Calculated properties

- CdNa2F6 [Fm-3m]: MGGAC (remark: doubtful: a missing or small moment may come from starting with too little spin, or none) DOS within ~0.2 eV of EF 0.755 states/eV per atom